DD-RSH-CAM run on sinoite (disilicon dinitride oxide), Ir substitutional on Si (IrSi) (remark: spin-orbit coupling matters here, and is left out; less sure for a partly filled d or f shell; the carriers may be the host's own; a charge may not be stable; the host's gap may be too wide) finished: transition level above valence band (+2/+1) = 0.61 eV, transition level below conduction band (+2/+1) = 7.50 eV
r2SCAN ΔSCF on r2SCAN+rVV10 geometries run on bare Ir(111), C atom (in C9H15Pt; bonded to H, 2 C and Pt, and to Ir of the surface; one of 2 alike) of the adsorbed product of the step Pt(MeCp)Me3 → C9H15Pt* + H* (Pt(MeCp)Me3 dissociates at a C-H bond of the ring's methyl), coverage 0.98 per nm² (remark: its lab check passed, but had no case like this; the product may have lower forms) finished: core-level C 1s binding energy (from the Fermi level, calibrated to one measured line) = 284.65 eV
PBEsol on r2SCAN geometries run on cubic gold (Au) in Fm-3m, Ti_Au at the (111) intrinsic stacking fault (remark: not checked against measurements) finished: segregation energy (on the site nearest the fault plane, negative if bound) = 0.075 eV, segregation energy (on the lowest site near the fault, negative if bound) = 0.004 eV
HSE06 on r2SCAN+rVV10 geometries run on free-standing HfO2 slab (parent phase: monoclinic P21/c, orientation: (010), cation layers: 6), with 1 H2O taken up on each face per 26 Å² cell (remark: the same calculation in r2SCAN+rVV10 missed its lab check) finished: surface energy (mean of both faces, relative to the crystal and free H2O at 0 K) = 0.67 J/m2, energy change from the bare film (per H2O taken up, negative if favorable) = -1.260 eV
transition-state theory on r2SCAN+rVV10 run on bare WC(0001), ending in W, bis(ethylcyclopentadienyl)ruthenium adsorbed on a full inhibitor layer of aniline (bound by aniline → C6H6N* + ½ H2; 3.4 per nm²), 0.88 nm² cell (remark: not checked against measurements; crowded by its periodic images; with estimated vibrations) finished: Arrhenius activation energy of molecular desorption (250 °C) = 0.98 eV, log10 of the prefactor of molecular desorption in s⁻¹ (250 °C) = 18.2, log10 of the rate constant of molecular desorption in s⁻¹ (150 °C) = 6.6, log10 of the rate constant of molecular desorption in s⁻¹ (250 °C) = 8.8, log10 of the rate constant of molecular desorption in s⁻¹ (350 °C) = 10.3
r²SCAN run on Mo substituting for Al at the (101)[010] symmetric tilt grain boundary in θ-CuAl2, most stable site, one solute atom per 0.92 nm² (remark: a lower structure of the clean boundary exists) finished: shortest Mo-Al distance from the solute = 2.59 Å, shortest Mo-Cu distance from the solute = 2.83 Å, Bader charge of the Mo solute = -0.88 e, Voronoi volume of the Mo solute = 16.4 Å³
HSE run on diamond cubic Si in Fd-3m, Ag on Si's site, charge -1, spin 1, about C3v symmetry, nucleus: Si with 4 Si at 2.35 to 2.36 Å, 3.85 Å from the atom with the most spin, mean of 6 alike (remark: the ground state is unsure; the isotropic part lacks core polarization) finished: isotropic ²⁹Si hyperfine coupling a = -5.54 MHz, axial ²⁹Si hyperfine coupling b (A∥ = a + 2b) = -1.75 MHz
LDA run on Al0.67Sc0.33N, layered hexagonal, buckling suppressed by constraint, La dopant on 16.7% of cation sites, clamped to the wurtzite phase's (0001) plane at +3% biaxial strain, one quasi-random Al24Sc16La8N48 cell (remark: not checked against measurements) finished: energy relative to the wurtzite film = 109.2 meV per formula unit
LDA run on Ba-doped monoclinic ZrO2 (P21/c) with Ba on 3.12% of cation sites and charge-compensating vacancies on 1.56% of O sites, clamped to the polar phase's (001) plane at +2% biaxial strain, in its own lowest orientation, one quasi-random Zr31BaO63 cell (remark: not checked against measurements) finished: shortest edge of the pseudocubic cell = 5.117 Å, middle edge of the pseudocubic cell = 5.121 Å, longest edge of the pseudocubic cell = 5.337 Å
r2SCAN ΔSCF on r2SCAN+rVV10 geometries run on bare Cu2O(111), Cl atom (in Cl3Hf; bonded to Hf) of the adsorbed product of the step HfCl4 → HfCl3* + Cl*, coverage 0.81 per nm² (remark: not checked against measurements; another termination may be more stable; the surface is metastable, as it has a lower form; the product may have lower forms) finished: initial-state part of the Cl 2p3/2 shift (relative to Cl bonded to Hf in gaseous HfCl4) = -1.23 eV
r2SCAN on r2SCAN+rVV10 geometries run on densified a-SiO2, one HCl molecule, at one cell's lowest site, centred 2.78 Å from the nearest atom of the undisturbed glass, closest contact H to O 1.84 Å (remark: not checked against measurements; the glass is a bond-switching model; for the intact gas, which may also react with the glass) finished: solution energy (from the free gas, negative if bound) = 0.31 eV
ωB97M-V//PBE0-D3(BJ) run on gas-phase reaction GePhCl3 → GeCl3 + Ph (remark: not checked against measurements) finished: bond dissociation enthalpy at 298 K = 363.2 kJ/mol, Gibbs energy of reaction at 298 K and 1 bar = 309 kJ/mol, Gibbs energy of reaction at 500 K and 1 bar = 270 kJ/mol, Gibbs energy of reaction at 700 K and 1 bar = 232 kJ/mol
HSE run on monoclinic zirconia in P21/c, Mn substitutional on Zr (MnZr), in its lowest form at each charge (remark: the supercell may bias an open shell's anisotropy; not checked against measurements) finished: transition level above the valence band top at a hydrostatic volume change of -1.5% (0/-1) = 2.024 eV, transition level above the valence band top at a hydrostatic volume change of +1.5% (0/-1) = 1.829 eV, transition level above the valence band top at -2% biaxial strain in the (001) plane (0/-1) = 2.271 eV, transition level above the valence band top at +2% biaxial strain in the (001) plane (0/-1) = 1.603 eV, transition level above the valence band top at -1% strain under uniaxial stress along [100] (0/-1) = 1.986 eV, transition level above the valence band top at +1% strain under uniaxial stress along [100] (0/-1) = 1.855 eV
rev-vdW-DF2 run on cyclo[CCCHCHCH] adsorbed on Si/Ti-terminated C54-TiSi2(131) (axes a < b < c) (remark: this method missed its lab check) finished: formation energy (against CH4(g) and H2(g)) = 4.47 eV
scalar-relativistic ωB97M-V run on isolated Kr⁰–Xe⁰ atom pair, lowest electronic state found, relative to the separate atoms (remark: the same calculation in r2SCAN missed its lab check on noble gases' repulsion below 80 eV) finished: interaction energy (2.2 Å apart) = 6.958 eV, interaction energy (2.4 Å apart) = 3.870 eV, interaction energy (2.6 Å apart) = 2.100 eV, interaction energy (2.8 Å apart) = 1.104 eV, interaction energy (3 Å apart) = 0.555 eV, interaction energy (3.25 Å apart) = 0.213 eV
RPBE//rev-vdW-DF2 run on Pt(111) surface step from PtO(acac)* to Pt(acac)* + O*, acac: acetylacetonate finished: activation barrier from the adsorbed reactant = 0.10 eV
r2SCAN with semicore states run on a-InGaZnO (In:Ga:Zn = 3:1:1), O atom (bonded to 3 In and 1 Zn at 1.98 to 2.27 Å), defect-free, quenched sample 4 (remark: such values missed their lab check; a learned potential made the glass) finished: quadrupole coupling C_Q of ¹⁷O = 1.75 MHz
r²SCAN run on low-density non-crystalline InGaZnO4 (mass density 4.75 g/cm³), O atom (neighbours Ga at 1.79 Å (which has 4 O), In at 2.09 Å (5 O), In at 2.21 Å (4 O); 2.82 Å from the defect) at an O vacancy (charge 0; the missing O was bonded to 1 In, 1 Ga and 1 Zn; nearest metals In at 1.5 Å, Zn at 1.7 Å, Ga at 2.7 Å, Zn at 2.9 Å and Zn at 3.5 Å) (remark: such values missed their lab check; a learned potential made the glass; includes a lasting rearrangement of the glass) finished: quadrupole coupling C_Q of ¹⁷O = 4.54 MHz, field-gradient asymmetry η = 0.57
LAK run on monoclinic Ga2Ni4La3 in C2/m, r2SCAN structure, axes b < c < a finished: mean Fermi velocity = 2.99 ×10⁵ m/s
r2SCAN+rVV10 run on one iron atom on an unsupported 1H-WSe2 monolayer with a pair of selenium vacancies stacked directly above one another in the two faces (remark: not checked against measurements; assumes that the spin changes freely; leaving the opening costs more) finished: barrier to pass through the sheet from where it lands = 1.91 eV
PBEsol on HSE06 geometries run on β-silicon nitride, vacancy–O complex (V_Si–O_i), charge +3, spin 1/2, about C1 symmetry, nucleus: Si with 4 N at 1.71 to 1.89 Å, 2.91 Å from the atom with the most spin (remark: the isotropic part lacks core polarization) finished: isotropic ²⁹Si hyperfine coupling a = -12.2 MHz, axial ²⁹Si hyperfine coupling b (A∥ = a + 2b) = -2.21 MHz
ωB97M-V/C-PCM//B3LYP-D4 run on Si–Ge bond oxidation in Si(GeH3)3-GeH3 (SiGe model cluster) by aqueous HO2⁻, 3 further explicit waters, etchant at 1 mol/L, multistep oxidation (remark: this method missed its lab check) finished: Gibbs energy of the reactant complex relative to the separated reactants (25 °C) = 30.1 kJ/mol, Gibbs energy of the first transition state relative to the separated reactants (Si-O forms, 25 °C) = 31.4 kJ/mol, Gibbs energy of the intermediate relative to the separated reactants (adduct, 25 °C) = 10.3 kJ/mol, Gibbs energy of the second transition state relative to the separated reactants (Ge-O forms, Si-Ge breaks and O-O breaks, 25 °C) = 65.3 kJ/mol, Gibbs energy of the product complex relative to the separated reactants (25 °C) = -398.5 kJ/mol
ωB97M-V/SMD//B3LYP-D4 run on second transition state in the aqueous oxidation of the Si-Si bond of Si(OH)F-Si on an edge of a ten-atom cage cut from silicon and capped with H, as on a (100) face (a cluster model of silicon) by H2O2, 3 further explicit waters, etchant at 1 mol/L, multistep oxidation; at this point: Si-O forms, Si-Si breaks, O-O breaks and H transfer finished: Si-Si Wiberg bond order (bond to the leaving group) = 0.68, intrinsic atomic orbital charge on the central Si = 1.26 e, intrinsic atomic orbital charge on the leaving Si = -0.05 e
ωB97X-D3(BJ) run on gaseous MoClI⁺, quartet, cation of: chloroiodomolybdenum finished: harmonic wavenumber (mode 1 of 3 in ascending order) = 66 cm-1, harmonic wavenumber (mode 2 of 3 in ascending order) = 292 cm-1, harmonic wavenumber (mode 3 of 3 in ascending order) = 484 cm-1
GGA-PBEsol run on cobalt disilicide (CoSi2), B step edge (close-packed, triangular microfacet) on the (111) face, fluorite structure, unreconstructed, terrace ending in a whole Si-Co-Si layer, one layer high, from the vicinal (221) surface with terraces 10.8 Å wide, lowest-energy edge termination in PBEsol at midway chemical potentials, whose least coordinated atom is Co with 6 neighbours, stoichiometric, mean over the Si atoms with 7 neighbours within 2.76 Å finished: outward displacement from the bulk site (normal to the vicinal surface) = -0.04 Å, mean change in its bond lengths from the bulk = -0.8 %
LDA run on wurtzite AlN with Ca on 16.7% of the cation sites and Si on 16.7% of the cation sites, (0001) film at 0% biaxial strain, one quasi-random Al32Ca8Si8N48 cell (remark: not checked against measurements) finished: static permittivity perpendicular to c (at fixed strain) = 9.47, static permittivity along c (at fixed strain) = 11.08
r2SCAN+rVV10 run on bare NiAl(110) slab, reaction HfCl4 → HfCl3* + Cl*, 0.92 nm² cell finished: Bader charge of the reacting Ni atom at the transition state = -1.44 e, Bader charge of the reacting Hf atom at the transition state = 2.17 e, Bader charge of the reacting Cl atom at the transition state = -0.76 e
HSE run on 4H-silicon carbide, C–F complex (C_i–F_i), 4H polytype, charge -2, spin 1/2, about Cs symmetry, nucleus: Si with 4 C at 1.84 to 1.89 Å, 4.39 Å from the atom with the most spin, mean of 2 alike (remark: the isotropic part lacks core polarization) finished: isotropic ²⁹Si hyperfine coupling a = -23.6 MHz, axial ²⁹Si hyperfine coupling b (A∥ = a + 2b) = -2.07 MHz
ωB97M-V//r2SCAN+rVV10 run on GaN(0001), with three F for every four top Ga atoms, etch step *GaF2 + *N + HF(g) + HF(g) → *GaF2-F + *N-H + HF(g) (HF splitting its H-F bond over GaF2 and N, with a second HF as the proton's relay), 1.05 nm² cell (remark: not checked against measurements; other bonds change too; the polar slab has an unscreened field; the product isn't quite the equation's) finished: reaction energy (from the separated reactants to the separated products) = -0.56 eV, reaction energy (from the separated reactants to the adsorbed products, before desorption) = -0.90 eV, desorption energy of the gaseous product = 0.34 eV
r²SCAN run on excess Ru atom in a SiC:H dielectric with 42% H, charge -1, mean over cells' lowest sites (remark: the glass is a bond-switching model) finished: net spin moment = 1 μB
ωB97M-V/SMD//B3LYP-D4 run on the first transition state in the aqueous cleavage of the Ge-O bond of GeH2(GeH3)-OH (a cluster model of germanium) by HF with H3O⁺, 3 further explicit waters, etchant at 1 mol/L, its parts already together, associative path; at this point: Ge-F forms and H transfer finished: Ge-O Wiberg bond order (bond to the leaving group) = 0.44, intrinsic atomic orbital charge on the central Ge = 0.65 e, intrinsic atomic orbital charge on the leaving O = -0.70 e, Ge-F Wiberg bond order (forming bond) = 0.20
r2SCAN with semicore states run on amorphous-phase In2O3, O atom (bonded to 4 In at 2.11 to 2.26 Å), defect-free, quenched sample 1 (remark: such values missed their lab check; a learned potential made the glass) finished: quadrupole coupling C_Q of ¹⁷O = 1.70 MHz